With HSE06@PBE, we obtain for B3 ZnO a computed smallest valence-to-conduction band gap at the same k-point of 2.554 eV. As measured, it has a band gap of 3.27 eV (zinc blende).